| formula | symmetry | functional | density [g/cm³] | energy above competing phases [meV/atom] | cohesive energy [eV/atom] | states at Fermi level [per eV per atom] |
|---|---|---|---|---|---|---|
| tetragonal Yb$_{3}$SiO$_{5}$ | I4/mcm | r2SCAN | 9.40 | 151 | 5.90 | 0.07 |